Calculated properties

With DFT-r2SCAN, we obtain for F at the Σ11 (113)[1-10] symmetric tilt grain boundary in fcc Au (one solute atom per 0.71 nm²) (remark: not checked against measurements) a free-surface segregation energy, ΔE_seg^FS, relative to substitutional solute in bulk Au, with the solute where cleavage leaves it (negative = segregation favored) of -0.80 eV.